crystal; system; method; remark; quadrupole coupling C_Q of ¹⁷O [MHz]
amorphous form of InGaZnO4; "O atom (bonded to 1 In, 2 Ga and 1 Zn; 3.63 Å from the defect) at an O vacancy (charge 0; the missing O was bonded to 1 In, 1 Ga and 2 Zn; nearest metals Ga at 1.8 Å, In at 2.3 Å, Zn at 2.5 Å, Zn at 2.5 Å and Zn at 3.2 Å)"; LAK on r2SCAN geometries; "such values missed their lab check; a learned potential made the glass"; -1.13